{"formula": "Cu2In3", "sg": "P-3m1, no. 164", "case": "neutral missing copper atom, In-rich case, periodic cell with 30 atoms", "xc": "r2SCAN", "formation energy [eV]": -0.2}
{"formula": "Zr2NbIn", "sg": "P4/mmm, no. 123", "case": "(110) surface, 7.5 Å slab", "xc": "HSE12s+SOC", "density of states within about 0.2 eV of the Fermi level [states/eV per atom]": 1.021}
{"formula": "MoVSeTe3", "sg": "C2/m, no. 12", "xc": "PBEsol+SOC", "density of states within about 0.4 eV of the Fermi level [states/eV per atom]": 0.649}
{"formula": "TaMo3Ge4Si4", "sg": "Pm", "case": "neutral Si vacancy (next to 2 Ge, 2 Mo, 2 Si and 2 Ta), 24-atom cell", "xc": "HISS", "density of states within about 0.4 eV of the Fermi level [states/eV per atom]": 0.261}
{"formula": "Pb7S2Se2Te3", "sg": "P-1, no. 2", "xc": "HSE06", "theoretical widest gap near the Fermi level [eV]": 0.879, "theoretical gap between filled and empty levels [eV]": 0.879}
{"formula": "ZrNbNiP", "sg": "P21/m", "xc": "r2SCAN", "density of states within about 0.2 eV of the Fermi level [states/eV per atom]": 0.740}
{"formula": "SrSiO3", "sg": "Pna21", "case": "(010) surface, 16.9 Å film", "xc": "PBEsol", "ionization energy [eV]": 5.6}
{"formula": "WC-type tantalum mononitride", "case": "cadmium incorporated on the tantalum sublattice, 1-in-18 replacement", "xc": "vdW-DF", "remark": "doubtful: it includes the strain energy of another functional's geometry", "substitution energy [eV]": 5.4}
{"formula": "Sc8InS4", "sg": "I4/m", "case": "(101) surface, 10.3 Å film", "xc": "r2SCAN", "surface energy [J/m²]": 1.3}
{"formula": "Ca2FeN2", "sg": "C2/m, no. 12", "xc": "PBEsol", "remark": "not the ground state", "magnetic moment [μB per atom]": 0.4}
{"formula": "Ti2Ta2Ru3Cu", "sg": "R3m, no. 160", "case": "silver incorporated on the copper sublattice, 1-in-4 replacement", "xc": "HSE06", "substitution energy [eV]": 1.1}
{"formula": "Ag8SbAs2", "sg": "C2/m, no. 12", "xc": "HSEsol+SOC", "density of states within about 0.4 eV of the Fermi level [states/eV per atom]": 0.188}
{"formula": "SrZn5", "sg": "P6/mmm, no. 191", "case": "aluminum incorporated on the zinc sublattice (6-fold site), 1-in-30 replacement", "xc": "r2SCAN+SOC", "remark": "doubtful: it includes the strain energy of another functional's geometry", "substitution energy [eV]": 0.0}
{"formula": "Mg3WRh4", "sg": "I4/mmm", "case": "neutral Rh-on-W antisite, 32-atom cell, from the pure elements", "xc": "PET-OMAD-S (machine-learned potential)", "formation energy [eV]": 1.0}
{"formula": "Rb5NaO2Te", "sg": "P4/mmm, no. 123", "case": "neutral tellurium antisite on the sodium site, relative to the pure elements, supercell of 36 atoms", "xc": "PBEsol", "formation energy [eV]": -0.4}
{"formula": "Sc3Ru2Al", "sg": "P4/mmm, no. 123", "xc": "PET-OMAD-S (machine-learned potential)", "volume [Å³ per atom]": 17}
{"formula": "ZnHg3S4", "sg": "P63mc", "xc": "LDA", "remark": "doubtful: it includes the strain energy of another functional's geometry", "energy of mixing from ZnS and HgS in the P63mc structure [meV/atom]": 10.68}
{"formula": "Zr3RhCo2Ga3", "sg": "P-62m, no. 189", "xc": "PET-OMat-S (machine-learned potential)", "volume [Å³ per atom]": 16}
{"formula": "orthorhombic barium digermanide", "case": "lead incorporated on the germanium sublattice (site 3 of 3), 1-in-32 replacement", "xc": "r2SCAN", "theoretical widest gap near the Fermi level [eV]": 0.778, "theoretical gap between filled and empty levels [eV]": 0.778, "experiment": "undoped BaGe2 (orthorhombic, Pnma): band gap = 1.0 eV"}
{"formula": "NaGaGeS4", "sg": "I-4, no. 82", "case": "silicon incorporated on the germanium sublattice, 1-in-4 replacement", "xc": "r2SCAN", "substitution energy [eV]": -1.1}
{"formula": "BaPd2Au", "sg": "R-3m", "case": "(11-20) surface, 4.6 Å film", "xc": "HISS", "remark": "doubtful: it includes the strain energy of another functional's geometry", "surface energy [J/m²]": 0.9}
{"formula": "ScRhPtSn", "sg": "I-4m2, no. 119", "case": "silver incorporated on the rhodium sublattice, 1-in-8 replacement", "xc": "HISS", "density of states within about 0.4 eV of the Fermi level [states/eV per atom]": 0.232}
{"formula": "MnPbTeO6", "sg": "P312, no. 149", "case": "(11-20) surface, 10.2 Å slab", "xc": "HLE16", "remark": "not the ground state", "ionization energy [eV]": 8.2}
{"formula": "Sr2RuTlO6", "sg": "C2/m, no. 12", "case": "barium incorporated on the strontium sublattice, 1-in-6 replacement", "xc": "r2SCAN+rVV10", "remark": "not the ground state", "net spin moment of the cell [μB]": 9, "largest spin moment on one atom [μB]": 1.774}